Calculated properties

- monoclinic BaSr₂Pb₃Se₄S₂ (C2): PET-MAD-S 1.6 (machine-learned potential) E_form -1.54 eV per atom
- tetragonal SrMg₂PtZn (I4mm): OFR2 V/N 22.2 Å³/atom
- orthorhombic CsKRb₂Br₄F₄ (Amm2): GAM (remark: doubtful: it includes the strain energy of another functional's geometry) alloy formation enthalpy from the I4mm parent compounds CsRbBr₂F₂ and KRbBr₂F₂ 6.506 meV/atom
- tetragonal TaNbRu₄Rh₂ (P4/mmm): DFT-LDA E_form -0.30 eV per atom
- monoclinic InGaAl₂N₄ (C2/m): GGA-PBEsol (remark: without LO-TO splitting) highest-frequency Γ mode without LO–TO splitting 679 cm⁻¹
- tetragonal GaVO₄ (I4₁/a): r²SCAN lowest zone-centre optic mode frequency (negative when imaginary) 67.33 cm⁻¹, average high-frequency dielectric constant 4.031, static refractive index n(0) averaged over directions 2.008, double refraction (ne − no) -0.345
- tetragonal PtZn₂In (I-4m2): HSE DOS within ~0.2 eV of EF 0.141 states/eV per atom
- trigonal SrLaPt₂As₂ (P-3m1): vdW-DF3-opt2 DOS within ~0.2 eV of EF 0.354 states/eV per atom
- orthorhombic AlNbO₄ (P2₁2₁2): DFT-LDA V/N 10.1 Å³/atom
- cubic MgCd₃Se₄ (P-43m): r²SCAN E_form -0.93 eV per atom
- orthorhombic Hf₃TiN₄ (Cmmm): PBEsol+DMFT theoretical VBM–CBM gap 0.00 eV
- HfNb4 (C2/m): GGA-PBEsol compression modulus 163 GPa
- In5AlAs6 (P-4m2): GGA-PBEsol V/N 27.2 Å³/atom
- trigonal SnGe₂O₆ (P-31m): WC V/N 10.3 Å³/atom
- rhombohedral Nb₂Mn₃Si (R-3m): r²SCAN V/N 13.6 Å³/atom
- tetragonal AlB₃N₄ (P-4m2), at a pressure of 3 GPa: GGA-PBEsol (remark: without LO-TO splitting) highest-frequency Γ mode without LO–TO splitting 1169 cm⁻¹
- defect stannite ZnIn2Se4 (I-42m): r²SCAN unit-cell parameter a 5.809 Å, c-axis length 11.44 Å, theoretical density 5.256 g/cm^3, average nearest-neighbor distance 2.509 Å; vs observed: a = 5.71, c = 11.449 Å (defect zincblende, MgIn2Te4 type); ZnIn2Se4 (defect chalcopyrite, I-4): density = 5.44 g/cm³
- orthorhombic TiFeMo (Imma): PET-OMat-S (machine-learned potential) Voigt–Reuss–Hill shear modulus 58.15 GPa, Hill-averaged Young's modulus 157.6 GPa, Hill-averaged Poisson ratio 0.355, vL (polycrystal) 5.859 km/s, polycrystalline transverse sound velocity 2.774 km/s, Debye temperature from elastic constants 380.0 K
- orthorhombic La₂CuSi (Pmmm): GGA-PBEsol V/N 23.6 Å³/atom
- tetragonal WPt₈ (I4/mmm): EAM (force field) lowest zone-centre optic mode frequency (negative when imaginary) 77.28 cm⁻¹
- rhombohedral Zr₃N₂ (R-3m), in the Ti₃N₂ lattice: DFT-LDA DOS within ~0.2 eV of EF 0.344 states/eV per atom
- monoclinic PtAu₂ (C2/m): r²SCAN lowest zone-centre optic mode frequency (negative when imaginary) 72.62 cm⁻¹
- orthorhombic Sr₂Bi₂O₇ (Imma), (010) plane strained biaxially by +1%: M08-SO theoretical lowest direct band-gap energy E_dir 4.169 eV
- Ga2Al2PBi3 (R3m): DFT-LDA DOS within ~0.2 eV of EF 0.081 states/eV per atom
- tetragonal ZnInAlSe₄ (I-4): r²SCAN V/N 26.0 Å³/atom
- rhombohedral Y₂ZnTiO₆ (R-3): HSE (remark: doubtful) electron effective mass m* 2.05 mₑ
- tetragonal K₂Bi₂O₂SSe (P4mm): GGA-PBEsol hole eff. mass (directional harmonic avg.) 1.028 mₑ
- ZrSnPt3Se10 (P3m1): r2SCAN+rVV10+SOC DOS within ~0.4 eV of EF 0.136 states/eV per atom
- tetragonal LiVN₂ (I-42d): PET-MAD-S 1.6 (machine-learned potential) Voigt–Reuss–Hill shear modulus 45.24 GPa, Hill-averaged Young's modulus 116.2 GPa, second-order elastic constant C11 132.6 GPa, second-order elastic constant C12 50.33 GPa, second-order elastic constant C13 76.87 GPa, second-order elastic constant C33 146.9 GPa
- rhombohedral In₄GaN₂Sb₃ (R3m): HSE DOS within ~0.2 eV of EF 0.122 states/eV per atom
- Zr2AlIn (Pmmm): LAK E_form -0.40 eV per atom
- CaSn2Br6 (R-3m), on the lattice of CaPb2Br6: HSE theoretical VBM–CBM gap 2.74 eV